With LDA, we obtain for the (0 1 0) surface of IrSbTe in Pca21, #29 (12.8 Å film) (remark: doubtful: it includes the strain energy of another functional's geometry) a surface energy of 1.05 J m⁻².

Calculations on LaPd2Ge2 in I4/mmm, #139 with r²SCAN yield a density of states within about 0.2 eV of the Fermi energy of 0.517 states/eV per atom.

Calculations on the (110) surface of InLiO in P4/mmm (10.4 Å film) with PBE yield a vacuum work function of 3.92 eV.

With PW91, we obtain for the (110) surface of zinc-blende CdTe in F-43m (11.7 Å film) (remark: doubtful: it includes the strain energy of another functional's geometry) a surface energy of 0.20 J m⁻².

With r²SCAN, we obtain for the (11-20) surface of Cd3Zn2S3Se2 in R3m (6.1 Å film) a surface energy of 0.43 J m⁻².

With PBEsol, we obtain for the (11-20) surface of ε-Hf3N2 (9.6 Å film) a vacuum work function of 3.22 eV.

With PBEsol, we obtain for NaLiH4N2 in Fdd2 (remark: doubtful) a directionally averaged hole effective mass (harmonic mean) of 1.151 mₑ.

Calculations on a freestanding sheet of Cu2STe in P4mm, #99 (1 layer) with PBE+D3(BJ) yield an average nearest-neighbor distance of 2.373 Å, a vertical distance between the top and bottom atoms of 3.391 Å and a lattice parameter along the a axis of 3.581 Å.

Calculations on a W-on-Mo substitution (W_Mo) in MoGe2 in Pnma, #62 (25% W) with PBEsol+SOC yield a density of states within about 0.4 eV of the Fermi energy of 0.143 states/eV per atom.

Calculations on the (11-20) surface of In5P2AsSb2 in R3m (6.5 Å film) with r²SCAN yield an average nearest-neighbor distance of 2.628 Å, an extent of the slab's atomic coordinates along the surface normal of 5.253 Å and a shortest interatomic distance of 2.518 Å.

With LDA, we obtain for the (0 0 1) surface of Ni2GeSi in P21, #4 (13.7 Å film) a density of states within about 0.2 eV of the Fermi energy of 0.422 states/eV per atom.

With PBE, we obtain for a S-on-Se substitution (S_Se) (site 3 of 3) in a sheet of As2Se3 (1 in 18) a lattice parameter along the a axis of 3.762 Å, a length of lattice vector b of 9.706 Å, a vertical distance between the top and bottom atoms of 5.797 Å, a mean distance between the dopant and its 3 nearest neighbours of 2.489 Å and a relative variation of the area per atom of -0.488 %.

With optB88-vdW, we obtain for NbW3Se8 in Pmm2, #25 a calculated band-gap energy of 0.00 eV.

Calculations on the (11-20) surface of NiCu in P-6m2 (7.4 Å film) with PBEsol (remark: doubtful) yield a spin polarization around the Fermi energy of -57.80 % and a largest on-site spin moment of 0.537 μB.

With PBEsol, we obtain for HfZr2Ti2N5 in R-3m a lattice parameter along the a axis of 3.119 Å and a unit-cell edge length c of 38.20 Å.

With PBE, we obtain for the (11-20) surface of PtSeTe in P3m1, #156 (7.8 Å film) a vacuum work function of 4.98 eV.

Calculations on the (11-20) surface of ilmenite-type MgSnO3 in R-3 (8.0 Å film) with r²SCAN+D3(BJ)-ATM yield an IP of 7.05 eV.

Calculations on an As-on-S substitution (As_S) (site 1 of 3) in HfZrS3Se in P3m1, #156 (1 in 12) with LDA (remark: doubtful: it includes the strain energy of another functional's geometry) yield a substitution energy E_sub of 2.62 eV.

Calculations on RuNiAl2 in Fm-3m, #225 with MS2 yield a density of states within about 0.4 eV of the Fermi energy of 0.350 states/eV per atom.

Calculations on Cd4Hg4SSeTe6 in Pmm2, #25 with Stillinger-Weber (force field) yield a V/N of 31.8 A^3/atom.

Calculations on Si5C3Ge2 in Cm with LDA yield a density of states within about 0.4 eV of the Fermi energy of 0.134 states/eV per atom.

With rev-vdW-DF2, we obtain for a freestanding sheet of InGaSSe in Cm, #8 (1 layer) an IP of 6.22 eV.

With PBEsol, we obtain for the (0 1 0) surface of Ca2AgGa in Amm2, #38 (8.2 Å film) a vacuum work function of 3.13 eV.

Calculations on TaS2 in R-3m with vdW-DF2 yield a density of states within about 0.2 eV of the Fermi energy of 0.655 states/eV per atom and a ⟨vF⟩ of 4.254 10⁵ m/s.